{"compound": "Al", "space_group": "Fm-3m", "system": "randomly distributed substitutional Pt on Al sites, 12.0 defects per 100 lattice sites, static lattice, directionally averaged", "method": "PBEsol + Kubo-Greenwood", "residual (zero-temperature) resistivity [μΩ-cm]": 34.5, "ρ_res/c (c = defect concentration) [μΩ cm per % of sites]": 2.9}
{"compound": "Ir", "space_group": "Fm-3m", "system": "randomly distributed substitutional W on Ir sites, 12.0 defects per 100 lattice sites, static lattice, directionally averaged", "method": "r2SCAN + Kubo-Greenwood on PBEsol geometries", "remark": "spin-orbit coupling, which is left out, would probably raise it", "residual (zero-temperature) resistivity [μΩ-cm]": 29.4, "ρ_res/c (c = defect concentration) [μΩ cm per % of sites]": 2.4}
{"compound": "ZrSi2", "space_group": "Cmcm", "system": "randomly distributed substitutional F on Si sites, concentration 9% on the silicon sublattice, 5.9 per 100 sites overall, frozen ions, orientationally averaged", "method": "PBEsol + Kubo-Greenwood", "remark": "many defects may have changed form on relaxing", "residual (zero-temperature) resistivity [μΩ-cm]": 214, "ρ_res/c (c = defect concentration) [μΩ cm per % of sites]": 36}
{"compound": "Al3Ti", "space_group": "I4/mmm", "system": "disorder due to antisite defects, D0_22 structure, long-range order parameter S = 0.00 (S = 1 fully ordered, S = 0 random), ferromagnetic initial moments, static lattice, direction-averaged, two-current model", "method": "r2SCAN + Kubo-Greenwood on PBEsol geometries", "remark": "not checked against measurements; spin mixing could raise it; a cell changed shape, which a film might not allow; this functional tends to overestimate metals' moments; relaxed without spin", "residual (zero-temperature) resistivity [μΩ-cm]": 116}
{"compound": "NiAl", "space_group": "Pm-3m", "system": "randomly distributed substitutional Ti on Al sites, concentration 12% on the aluminum sublattice, 6.1 per 100 sites overall, frozen ions, orientationally averaged", "method": "PBEsol + Kubo-Greenwood", "residual (zero-temperature) resistivity [μΩ-cm]": 42.0, "ρ_res/c (c = defect concentration) [μΩ cm per % of sites]": 6.8}
{"compound": "Al3Sc", "space_group": "Pm-3m", "system": "randomly distributed substitutional Cl on Al sites, concentration 8% on the aluminum sublattice, 5.8 per 100 sites overall, frozen ions, orientationally averaged", "method": "PBEsol + Kubo-Greenwood", "remark": "many defects may have changed form on relaxing", "residual (zero-temperature) resistivity [μΩ-cm]": 98.9, "ρ_res/c (c = defect concentration) [μΩ cm per % of sites]": 17}
{"compound": "CuAl2", "space_group": "I4/mcm", "system": "randomly placed interstitial F atoms, 6.2 per 100 lattice sites, atoms at rest, averaged over directions", "method": "PBEsol + Kubo-Greenwood", "remark": "not checked against measurements", "residual (zero-temperature) resistivity [μΩ-cm]": 20.6, "ρ_res/c (c = defect concentration) [μΩ cm per % of sites]": 3.3}
{"compound": "Ta", "space_group": "Im-3m", "system": "randomly distributed substitutional Cu on Ta sites, 12.0 defects per 100 lattice sites, static lattice, directionally averaged", "method": "LDA + Kubo-Greenwood on PBEsol geometries", "residual (zero-temperature) resistivity [μΩ-cm]": 51.7, "ρ_res/c (c = defect concentration) [μΩ cm per % of sites]": 4.3}
{"compound": "YSi", "space_group": "Cmcm", "system": "disorder due to antisite defects, long-range order parameter S = 0.75, with 1 fully ordered and 0 fully disordered, static lattice, directionally averaged", "method": "r2SCAN + Kubo-Greenwood on PBEsol geometries", "remark": "not checked against measurements; the lattice partly rebuilt itself on relaxing; a cell changed shape, which a film might not allow", "residual (zero-temperature) resistivity [μΩ-cm]": 235}
{"compound": "RuAl", "space_group": "Pm-3m", "system": "randomly placed F atoms on Ru sites, 6.1 per 100 lattice sites, or 12% of the Ru sites, atoms at rest, averaged over directions", "method": "PBEsol + Kubo-Greenwood", "remark": "many defects may have changed form on relaxing; not fully relaxed", "residual (zero-temperature) resistivity [μΩ-cm]": 76.1, "ρ_res/c (c = defect concentration) [μΩ cm per % of sites]": 12}
{"compound": "NiSi", "space_group": "Pnma", "system": "randomly distributed substitutional Ti on Ni sites, concentration 12% on the nickel sublattice, 6.2 per 100 sites overall, frozen ions, orientationally averaged", "method": "PBEsol + Kubo-Greenwood", "remark": "a cell changed shape, which a film might not allow", "residual (zero-temperature) resistivity [μΩ-cm]": 170, "ρ_res/c (c = defect concentration) [μΩ cm per % of sites]": 27}
{"compound": "TiSi2", "space_group": "Fddd", "system": "randomly distributed substitutional Nb on Ti sites, concentration 9% on the titanium sublattice, 2.9 per 100 sites overall, frozen ions, orientationally averaged", "method": "PBEsol + Kubo-Greenwood", "remark": "the extrapolation to zero broadening is over 20% unsure; may be somewhat high, as the method gives the perfect crystal a resistivity too", "residual (zero-temperature) resistivity [μΩ-cm]": 6.0, "ρ_res/c (c = defect concentration) [μΩ cm per % of sites]": 2.1}